Calculated properties

According to r2SCAN meta-GGA, HfN (hafnium nitride) (P6_3/mmc, hexagonal) (-2.25% uniaxial strain along [0001], other dimensions held) has a DOS near EF (about ±0.2 eV) of 0.229 states/eV per atom, a strain energy Es of 11.14 meV/atom and a uniaxial stress (+ tensile, − compressive) of -14.11 GPa.

At the r2SCAN meta-GGA level, Nb5C4N (R-3m, rhombohedral) shows a DOS near EF (about ±0.2 eV) of 0.372 states/eV per atom, an isotropic shear modulus μ (Hill approximation) of 196.8 GPa, an E_Hill of 486.9 GPa, an elastic modulus C11 of 575.9 GPa, an elastic modulus C12 of 157.2 GPa and an elastic modulus C13 of 196.2 GPa.

According to r2SCAN meta-GGA, UMn2Ge2 (uranium manganese germanide) (I4/mmm, tetragonal) (+3.6% biaxial strain in the (001) plane) has a DOS near EF (about ±0.2 eV) of 0.695 states/eV per atom, a spin polarization around the Fermi energy of -14.11 % and a maximum spin magnetic moment on a single atom of 3.815 Bohr magnetons.

At the r2SCAN+D3(BJ) level, Re3S4Se2 (P3m1, trigonal) shows a DOS near EF (about ±0.2 eV) of 0.912 states/eV per atom.

At the r2SCAN meta-GGA level, Pd3Co3Pt2Ni2 (P4mm) (on the lattice of Fe3Co3Pt2Ni2) shows a DOS near EF (about ±0.2 eV) of 0.896 states/eV per atom, a spin polarization around the Fermi energy of -69.54 % and a maximum spin magnetic moment on a single atom of 2.093 Bohr magnetons.

According to BEEF-vdW, Al3AsSb2 (Cm) (on the lattice of Ga3AsSb2) has a DOS near EF (about ±0.2 eV) of 0.392 states/eV per atom.

According to DFT (PBEsol), intermetallic CoRhPt4 (Cmmm, orthorhombic) has a DOS near EF (about ±0.2 eV) of 1.222 states/eV per atom, a spin polarization around the Fermi energy of -18.14 %, a maximum spin magnetic moment on a single atom of 1.998 Bohr magnetons and a mL (most magnetic element) of 0.050 Bohr magnetons.

According to N12, NiCuAl2 (Cmme) (on the lattice of IrCuAl2) has a DOS near EF (about ±0.2 eV) of 0.350 states/eV per atom.

At the HSE06+D3(BJ) level, NbWMoSe6 (niobium tungsten molybdenum selenide) (Cm, monoclinic) shows a DOS near EF (about ±0.2 eV) of 0.314 states/eV per atom.

According to DFT-LDA, Ir3Si2 (iridium silicide) (P-3m1, trigonal) (+1% biaxial strain in the (0001) plane) has a DOS near EF (about ±0.2 eV) of 0.203 states/eV per atom, a strain energy Es of 3.032 meV/atom and a mean in-plane stress σ∥ (positive = tensile) of 3.594 GPa.

At the vdW-DF-cx level, TaPt2S3Se3 (Cm, monoclinic) shows a DOS near EF (about ±0.2 eV) of 0.502 states/eV per atom.

At the PBEsol+D3(BJ) level, Bi-IV (-2% uniaxial strain along [010]) shows a DOS near EF (about ±0.2 eV) of 0.547 states/eV per atom.

According to DFT (PBEsol), intermetallic PdTl6 (P4/mmm, tetragonal) (on the lattice of PdIn6) has a DOS near EF (about ±0.2 eV) of 0.512 states/eV per atom.

According to DFT-LDA, HfCuGeSi (P4/nmm, tetragonal) has a DOS near EF (about ±0.2 eV) of 0.395 states/eV per atom.

According to optB88-vdW, Zr3MoRu2Si3 (Amm2) (-1.5% uniaxial strain along [001], other dimensions held) (remark: doubtful: the average over energy may be far from the value at the Fermi level itself, and can even change the other way) has a DOS near EF (about ±0.2 eV) of 0.359 states/eV per atom.

According to DFT (PBEsol), Li2AuSb (lithium gold antimonide) (F-43m, cubic) has a DOS near EF (about ±0.2 eV) of 0.084 states/eV per atom.

At the r2SCAN meta-GGA level, TiNbGa2As2 (P4mm) (on the lattice of TiNbSi2As2) shows a DOS near EF (about ±0.2 eV) of 0.426 states/eV per atom, an isotropic shear modulus μ (Hill approximation) of 76.27 GPa, an E_Hill of 197.7 GPa, an elastic modulus C11 of 256.8 GPa, an elastic modulus C12 of 146.3 GPa and an elastic modulus C13 of 99.62 GPa.

According to LDA (VWN), Ti6CoNi (P-6m2) has a DOS near EF (about ±0.2 eV) of 1.456 states/eV per atom.

According to r2SCAN meta-GGA, Co6PdNi (Pmm2) has a DOS near EF (about ±0.2 eV) of 0.798 states/eV per atom, a spin polarization around the Fermi energy of -65.99 % and a maximum spin magnetic moment on a single atom of 1.907 Bohr magnetons.

At the LAK level, Ti2Zr2O (titanium zirconium oxide) (P4/mmm, tetragonal) (-0.8% biaxial strain in the (110) plane) shows a DOS near EF (about ±0.2 eV) of 0.961 states/eV per atom, a strain energy Es of 2.138 meV/atom and a mean in-plane stress σ∥ (positive = tensile) of -2.180 GPa.

At the vdW-DF2 level, Zr2TaS5Te (Cm, monoclinic) (+1% biaxial strain in the (001) plane) shows a DOS near EF (about ±0.2 eV) of 0.435 states/eV per atom.

At the HSE06 hybrid DFT level, intermetallic MnPd (P4/mmm, tetragonal) (at 12 GPa) (remark: not the ground state) shows a DOS near EF (about ±0.2 eV) of 0.275 states/eV per atom, a spin polarization around the Fermi energy of -21.91 % and a maximum spin magnetic moment on a single atom of 4.361 Bohr magnetons. When MnPd (CuAuI type, P4/mmm) at ambient pressure is measured, the ordered moment is 4.4 μB (for Mn, 298 K, neutron diffraction).

At the SCAN level, intermetallic BaHgIn (P6_3/mmc, hexagonal) (remark: doubtful) shows a DOS near EF (about ±0.2 eV) of 0.623 states/eV per atom.

According to DFT (PBEsol), intermetallic Co2Cu4AgPt (Pmm2, orthorhombic) has a DOS near EF (about ±0.2 eV) of 0.838 states/eV per atom, a spin polarization around the Fermi energy of -60.56 % and a maximum spin magnetic moment on a single atom of 1.679 Bohr magnetons.